Computed values

At the r²SCAN with HSE06 band edges level, the point defect Ba<sub>Li</sub> in monoclinic LiBa<sub>2</sub>ReN<sub>4</sub> (space group P2<sub>1</sub>/m) (in the growth that favours it most) (remark: further charges may be stable) shows a formation energy at the VBM for charge state +1 of -1.07 eV and a formation energy at the VBM for charge state 0 of 1.70 eV.
At the r²SCAN with spin–orbit coupling level, Hf3Mn2Co (space group Pmmm) shows a MAE per unit volume of 2.11 MJ/m³, a magnetocrystalline energy of 0.64 meV per magnetic atom, a magnetocrystalline anisotropy field μ₀H_A of 21 T, a magnetic hardness parameter √(K/(μ₀M_s²)) of 6.56 and a BH_max limit of 12 kJ/m³.
According to r²SCAN with spin–orbit coupling, tetragonal Fe<sub>2</sub>RhIr<sub>9</sub> (space group P4/mmm) has a Fe orbital moment for magnetization along the c axis of 0.094 μB, a Fe orbital moment for magnetization along the b axis of 0.099 μB and a Rh orbital moment for magnetization along the b axis of 0.003 μB.
According to r²SCAN with spin–orbit coupling, orthorhombic MoMn<sub>2</sub>Ir (space group Imm2) has a MAE per unit volume of 1.40 MJ/m³ and a magnetocrystalline energy of 0.25 meV per magnetic atom.
At the r²SCAN+rVV10 level, rhombohedral K<sub>6</sub>OCl<sub>3</sub> (space group R-3c) shows a nearest-neighbour K–O distance of 2.55 Å and a nearest-neighbour K–Cl distance of 3.20 Å.
According to r²SCAN+U shifted to the HSE06 gap, Sr2VWO6 (space group C2/m) has an index of refraction at 589 nm for light polarized perpendicular to the ab-plane of 1.85, a n<sub>b</sub>(589 nm) of 2.96 and a n (E ∥ a, λ = 589 nm) of 3.38.
At the r²SCAN with spin–orbit coupling level, tetragonal MnNiRh<sub>14</sub> (space group P4/mmm) shows a Mn orbital moment for magnetization along the c axis of 0.024 μB, an orbital magnetic moment of manganese with spins along [110] of 0.031 μB and an orbital magnetic moment of nickel with spins along [110] of 0.060 μB.
At the DFT-r2SCAN level, 197Au Mössbauer spectroscopy of rhombohedral La<sub>2</sub>IrAu (space group R-3m) shows an Au quadrupole splitting of 0.10 mm/s, an EFG V<sub>zz</sub> (Au) of 0.95 ×10²¹ V/m² and an asymmetry parameter of the electric field gradient at Au of 0.00.
At the r²SCAN with spin–orbit coupling level, orthorhombic Pd<sub>2</sub>As (space group Cmc2<sub>1</sub>) (remark: The undoped crystal's own electrons and holes change the coefficient by 10 μV/K or more up to 10²¹ per cm³ at 300 K, up to 10²¹ at 600 K and up to 10²¹ at 900 K, and the second set's often at heavier doping and lower temperature too. Those values, of which some even have their sign reversed, hang on the overlap, and on giving electrons and holes the same relaxation time. r2SCAN can close a real gap. HSE06 gives these bands no gap) shows an a-axis Seebeck coefficient α<sub>a</sub> (undoped, T = 600 K) of -7 μV K⁻¹, an intrinsic Seebeck coefficient along the b axis at 300 K of -4 μV K⁻¹, an intrinsic Seebeck coefficient along the b axis at 600 K of 1 μV K⁻¹ and an intrinsic Seebeck coefficient along the b axis at 900 K of 7 μV K⁻¹.
According to r²SCAN with spin–orbit coupling, tetragonal Ca<sub>3</sub>SnTe<sub>4</sub> (space group P4/mmm) (remark: The undoped crystal's own electrons and holes change the coefficient by 10 μV/K or more up to 10¹⁸ per cm³ at 900 K, and the second set's often at heavier doping and lower temperature too. Those values hang on the gap, and on giving electrons and holes the same relaxation time. r2SCAN usually makes a gap too narrow. HSE06 gives these bands a gap of 0.86 eV) has an undoped thermopower S at 300 K with relaxation time inversely proportional to the DOS of 122 μV K⁻¹.
At the HSE06 with spin–orbit coupling level, n-type carriers in tetragonal palladium oxide (space group P4<sub>2</sub>/mmc) shows a thermopower S with 1e+18 carriers/cm³ at 300 K of -545 μV K⁻¹, a thermopower S with 1e+19 carriers/cm³ at 300 K of -348 μV K⁻¹, a thermopower S with 1e+20 carriers/cm³ at 300 K of -162 μV K⁻¹ and a thermopower S with 1e+21 carriers/cm³ at 300 K of -41 μV K⁻¹.
At the r²SCAN with HSE06 band edges level, Cu on CdTe(001) (remark: this method failed a lab check: a barrier's change between two contacts on one III–V crystal; this method failed a lab check: a barrier's change between two nitrides or other such compounds on Si or Ge) shows an n-type Schottky barrier height of 0.27 eV and a p-type Schottky barrier height of 0.97 eV. In experiments on Cu on CdTe, the Schottky barrier for electrons is 0.82 eV (300 K, n-type) and the Schottky barrier for holes is 0.95 eV.
At the r²SCAN with spin–orbit coupling level, positive charge carriers (holes) in hexagonal LaPdP (space group P6<sub>3</sub>/mmc) (remark: The undoped crystal's own electrons and holes change the coefficient by 10 μV/K or more up to 10²⁰ per cm³ at 300 K, up to 10²¹ at 600 K and up to 10²¹ at 900 K, and the second set's often at heavier doping and lower temperature too. Those values, of which some even have their sign reversed, hang on the overlap, and on giving electrons and holes the same relaxation time. r2SCAN can close a real gap. HSE06 gives these bands no gap) shows a thermopower S with 1e+18 carriers/cm³ at 600 K of -6 μV K⁻¹ and a thermopower S with 1e+19 carriers/cm³ at 600 K of -6 μV K⁻¹.
At the DFT-r2SCAN level, triclinic SrRhF<sub>6</sub> (space group P-1) shows a mean atoms-in-molecules (AIM) basin volume for Sr of 16.5 Å^3, a mean atoms-in-molecules (AIM) basin volume for Rh of 10.3 Å^3 and a mean atoms-in-molecules (AIM) basin volume for F of 12.5 Å^3.
According to DFT-r2SCAN, MgIrGe (space group Pnma) has an EFG V<sub>zz</sub> (Ir) of 7.74 ×10²¹ V/m² and an asymmetry parameter of the electric field gradient at Ir of 0.66.
At the DFT-r2SCAN level, monoclinic NiPtGe<sub>2</sub> (space group P2<sub>1</sub>/m) shows an EFG V<sub>zz</sub> (Pt) of 10.1 ×10²¹ V/m² and an asymmetry parameter of the electric field gradient at Pt of 0.42.
At the r²SCAN+U level, monoclinic Cr(BF<sub>4</sub>)<sub>2</sub> (space group C2/c) (at 300 K) shows an upper cut-off frequency enclosing 90% of the integrated spectral thermal conductivity κ(ω) of 305 1/cm.
According to r²SCAN+rVV10, monoclinic NaAuCl<sub>6</sub> (space group C2/m) has an EFG V<sub>zz</sub> (Au) of 2.22 ×10²¹ V/m² and an asymmetry parameter of the electric field gradient at Au of 0.32.
At the DFT-r2SCAN level, 197Au Mössbauer spectroscopy of tetragonal Zr<sub>3</sub>Mn<sub>2</sub>Au (space group P4/mmm) shows an Au quadrupole splitting of -2.47 mm/s, an EFG V<sub>zz</sub> (Au) of -23.2 ×10²¹ V/m² and an asymmetry parameter of the electric field gradient at Au of 0.00.
At the r²SCAN+U level, MnSbO4 (space group I41md) shows a ∂E<sub>g</sub>/∂p of -1.3 meV/GPa and a calculated band gap volume deformation potential of 0.26 eV.
According to DFT-r2SCAN, tetragonal ZrHg<sub>2</sub>In (space group P4/mmm) has an EFG V<sub>zz</sub> (Hg) of 23.8 ×10²¹ V/m² and an asymmetry parameter of the electric field gradient at Hg of 0.24.
According to DFT-r2SCAN, orthorhombic TaMnNiPt (space group Pmmm) has an EFG V<sub>zz</sub> (Pt) of -8.13 ×10²¹ V/m² and an asymmetry parameter of the electric field gradient at Pt of 0.71.
According to DFT-r2SCAN, tetragonal La<sub>2</sub>Nb<sub>2</sub>Ge<sub>2</sub>N (space group I4/mmm) has a volume of 21 Å^3/atom.
At the DFT-r2SCAN level, hexagonal Co<sub>3</sub>Ir (space group P6<sub>3</sub>/mmc) shows a width of the hyperbolic frequency range of 0.00 eV.
At the DFT-r2SCAN level, rhombohedral V<sub>3</sub>Mo<sub>3</sub>Al<sub>2</sub> (space group R32) shows a spin-wave exchange stiffness D of 586 meV Å² and a micromagnetic exchange stiffness of 2.3 pJ/m.
According to r²SCAN with spin–orbit coupling, monoclinic Y<sub>2</sub>CoGe<sub>2</sub> (space group C2/m) has a MAE per unit volume of 0.20 MJ/m³ and a magnetocrystalline energy of 0.13 meV per magnetic atom.
According to r²SCAN with HSE06 band edges, interstitial O in Y(SeO3)F (space group P21/m) (in the growth that favours it most) has a formation energy at the VBM for charge state +2 of 1.27 eV and a formation energy at the VBM for charge state 0 of 1.15 eV.
At the DFT-HSE06 level, As on In's site in In3AlAs4 (space group P-43m) shows a trap level E<sub>t</sub> − E<sub>v</sub> (2+/1+) of 0.47 eV, a trap depth E<sub>c</sub> − E<sub>t</sub> (2+/1+) of 0.56 eV, a trap level E<sub>t</sub> − E<sub>v</sub> (1+/0) of 0.83 eV and a trap depth E<sub>c</sub> − E<sub>t</sub> (1+/0) of 0.21 eV.
According to r²SCAN+U, trigonal Sr<sub>3</sub>NiOs<sub>2</sub>O<sub>9</sub> (space group P-3m1) has an EFG V<sub>zz</sub> (Os) of -1.04 ×10²¹ V/m², an asymmetry parameter of the electric field gradient at Os of 0.00, an absolute value of eQV_zz/h at the osmium nucleus of 21.6 MHz and a max. NQR freq. (Os) of 10.8 MHz.
According to DFT-r2SCAN, monoclinic La<sub>3</sub>ScMg (space group C2/m) has a mean atoms-in-molecules (AIM) basin volume for La of 34.5 Å^3, a mean atoms-in-molecules (AIM) basin volume for Sc of 25.7 Å^3 and a mean atoms-in-molecules (AIM) basin volume for Mg of 29.5 Å^3.
According to DFT-HSE06, rhombohedral Ca<sub>2</sub>BiZrO<sub>6</sub> (space group R3) has a largest magnitude of the magnetisation integrated over one O-centred atomic sphere of 0.15 μB and a largest magnitude of the magnetisation integrated over one Bi-centred atomic sphere of 0.12 μB.
At the HSE06 with spin–orbit coupling level, Cu2MgSnSe4 (space group P-42m) shows a relaxation-time-normalized electrical conductivity of the undoped crystal at 300 K of 0.00059 ×10¹⁸ per Ω m s, a relaxation-time-normalized electrical conductivity of the undoped crystal at 600 K of 0.084 ×10¹⁸ per Ω m s and a relaxation-time-normalized electrical conductivity of the undoped crystal at 900 K of 0.58 ×10¹⁸ per Ω m s.